Calculations on the neutral Zr vacancy (V_Zr) in HfZrTa2Ge2 (hafnium zirconium tantalum germanide) (space group I4mm) (30-atom supercell, referenced to the pure elements) with HSE06 (remark: doubtful: it includes the strain energy of another functional's geometry) yield a ΔE_f of 4.95 eV.
With PBEsol, we obtain for a neutral Sr-on-Ca antisite defect (Sr_Ca) (next to 4 Au, 8 Ca and 1 Sr) in SrCa2Au intermetallic (space group P4mm) (32-atom supercell, referenced to the pure elements) a ΔE_f of 0.12 eV.